[DFT (PBEsol)] tetragonal Mg2Pt4AlSi3 (P-4m2), neutral Pt on the Si site (PtSi) (8-fold site), 40-atom supercell: electronic density of states near the Fermi level (within about 0.4 eV) = 0.348 states/eV per atom
[HSE06 hybrid DFT] monoclinic Y5TiN6 (C2/m): electronic density of states near the Fermi level (within about 0.4 eV) = 0.131 states/eV per atom
[r2SCAN meta-GGA] RhCu2In (I-4m2), neutral Cu vacancy (site 2 of 2), 32-atom cell: electronic density of states near the Fermi level (within about 0.4 eV) = 0.365 states/eV per atom
[HSE06 hybrid DFT] Sr2IrRh4Sb3 (P-4m2), neutral Sb vacancy (5-fold site), 30-atom cell: electronic density of states near the Fermi level (within about 0.4 eV) = 0.471 states/eV per atom